r²SCAN+rVV10 gives Mg7Pd2Ag(11-20) in P3m1 (9.2 Å film) a work function of 3.66 eV.
PBEsol+D3(BJ) gives the (010) surface of Ga3AlBAs5 in Cm (7.7 Å film) an ionization potential of 4.98 eV.
PET-OMAD-S (machine-learned potential) predicts that SrMg2Sn2(1 0 0) in P4/nmm (4.7 Å film) has a surface energy of 0.57 J/m².
DFT-LDA predicts that Y_Ti in NiAs-type titanium monoselenide in P63/mmc (1 in 18) (remark: doubtful: it includes the strain energy of another functional's geometry) has a substitution energy of -0.22 eV.
hybrid DFT (HSE06) gives In_Ge in V7Ge in Pm-3 (1 in 4) a density of states within about 0.4 eV of the Fermi level of 0.718 states/eV per atom.
hybrid DFT (HSE06) gives Be12Cd4Zn8Te23Br in P3m1 a theoretical gap between filled and empty levels of 0.000 eV.
HSE12s+SOC gives LuCuO3(1 0 0) in Pnma (6.1 Å film) a theoretical smallest direct gap of 2.264 eV.
HSE03 predicts that AuZn5 in P-62m has a density of states within about 0.2 eV of the Fermi level of 0.142 states/eV per atom.
r²SCAN+D3(BJ)-ATM predicts that SrInN in P4/nmm has a density of states within about 0.2 eV of the Fermi level of 0.163 states/eV per atom.
DFT (PBEsol) gives Mg3Cd3La8Ge2 in I4/mmm a volume of 28.2 Å³ per atom.
DFT (PBEsol) gives Nb5Ir4Pd(1 0 1) in P4/mmm (8.4 Å film) a density of states within about 0.2 eV of the Fermi level of 0.878 states/eV per atom.
hybrid DFT (HSE06) gives the (110) surface of quaternary Heusler CrFeCoGe in F-43m (4.0 Å film) a density of states within about 0.2 eV of the Fermi level of 0.308 states/eV per atom, a spin polarisation near the Fermi level of 50.64 % and a largest spin moment on one atom of 3.503 μB.
HISS gives MgScNO in P4/mmm an elastic constant C44 of 172.9 GPa, a Poisson's ratio (Hill average) of 0.190, a longitudinal speed of sound in a polycrystal of 10.16 km/s, a transverse speed of sound in a polycrystal of 6.285 km/s and an elastic Debye temperature of 944.2 K.
hybrid DFT (HSE06) gives SrPd2InSi(1 0 0) in P4/nmm (4.3 Å film) (remark: doubtful) a density of states within about 0.2 eV of the Fermi level of 0.281 states/eV per atom.
DFT (PBEsol) gives Ni_Zn in CaZnIn in P31m (1 in 9) a density of states within about 0.4 eV of the Fermi level of 0.594 states/eV per atom.
SCAN predicts that Ge_Al (next to 8 Al and 4 V) in TaVAl6 in P4/mmm (8.33% Ge) has a density of states within about 0.4 eV of the Fermi level of 0.309 states/eV per atom.